Computed values

formula	system	method	remark	result
H$_3$PO$_4$ etching of the Sn-O bond of the Sn(OH)$_3$-OIn(OH)$_2$(H$_2$O) cluster (model of an In, Ga, Zn or Sn oxide, e.g. IGZO or ITO) in water	3 further explicit waters, etchant at 1 mol/L, a path on which the metal first binds the new group	ωB97M-V/SMD//B3LYP-D4	this method missed its lab check; includes the metal's uptake of water; the metal may hold too few waters; forms with a further bridge, which can be much lower, were left out	ΔE(TS2, H transfer) relative to separated reactants -192.4 kJ/mol; electronic energy of the second reaction intermediate referenced to the free reactants (before bond cleavage, metal bearing a new non-water ligand) -192.3 kJ/mol; ΔE(TS3, Sn–O cleavage) relative to isolated reactants -181.7 kJ/mol
amorphous In-Ga-Zn oxide (In:Ga:Zn = 3:2:1)	In atom (bonded to 6 O; 3.71 Å from the defect) at an O vacancy holding one H (charge -1; as H on metal; the missing O was bonded to 2 In and 2 Ga; nearest metals Ga at 1.6 Å, Ga at 1.7 Å, In at 2.5 Å, In at 2.9 Å and In at 3.5 Å)	HSE06 on r2SCAN geometries	such values missed their lab check, which had only other elements; a learned potential made the glass; metals trap two of the electrons, and in HSE06 such forms are almost never as stable as charge +1; includes a lasting rearrangement of the glass; the sign means little, as η is near 1	¹¹⁵In quadrupole coupling C_Q (eQV_zz/h) -292 MHz
amorphous In-Ga oxide (In:Ga = 1:2)	O atom (bonded to 1 In and 2 Ga; 3.08 Å from the defect) at an O vacancy (charge 0; the missing O was bonded to 3 Ga; nearest metals Ga at 1.4 Å, Ga at 1.6 Å, Ga at 2.3 Å, In at 3.2 Å and In at 3.7 Å)	r2SCAN	not checked against measurements; a learned potential made the glass; includes a lasting rearrangement of the glass; with the core hole its sign may differ	initial-state O 1s core-level binding energy shift relative to the O average in the defect-free film 0.08 eV; initial-state ΔBE(O 1s) vs. the same atom without the defect -0.09 eV
Fe-doped rocksalt AlN with 8.33% of the cation sites substituted	stress-free, one quasi-random Al44Fe4N48 cell	r2SCAN+rVV10	an electronic state is unsure	effective number of nearest neighbors of Al 6.0; mean Al bond length 2.022 Å; effective number of nearest neighbors of Fe 6.0; mean Fe bond length 2.084 Å; effective number of nearest neighbors of N 6.0; mean N bond length 2.027 Å
reconstructed amorphous HfO$_2$ with F	recoil ejection of F from the surface, kick along the outward normal to the F atom, which has 1 F-Hf bond to the surface and is outermost, 1.19 nm² cell at 0 K	HSE06 on r2SCAN geometries	not checked against measurements; a learned potential made the glass	unrelaxed removal energy of neutral F (all atoms fixed) 7.12 eV
zinc-blende AlAs	Si-on-Al substitution, charge +1, Td symmetry	r2SCAN	-	Si–As separation averaged over 4 neighbours of the defect's silicon atom (64-site supercell, single-k-point sampling) 2.397 Å; total spin magnetic moment 0 Bohr magnetons
bare θ-TaN(0001), ending in Ta	reacted RuO4 (split into Ru (on Ta) and 4 × O (on Ta)), coverage 1.12 per nm²	r2SCAN on r2SCAN+rVV10 geometries	the surface is metastable, as it has a lower form; other products may be lower	work function with the adsorbate present 4.63 eV
thermal ALD of CuAl on Al/Cu-terminated η2-CuAl(001) (axes b < c < a) from Cu(hfac)2, then Al(CH3)3	doses: 10 Pa for 2 s then 100 Pa for 10 s, with 5 s purges, hfac: hexafluoroacetylacetonate	a mean-field microkinetic model on r2SCAN+rVV10//rev-vdW-DF2 (worse than guessing on published processes)	this model missed its lab check; the precursor already loosens a ligand as it lands; the model has no sink for the precursor's carbon, so any that stays limits growth; saturation is unsure, as dense layers rebuild the surface; no growth of CuAl, with solid C favoured; that may be false, as this functional puts deposition too far uphill; the co-reactant alone keeps depositing its own metal	net per-cycle Al growth at 400 °C 0.00 atoms/nm²; net per-cycle Cu growth at 400 °C 0.00 atoms/nm²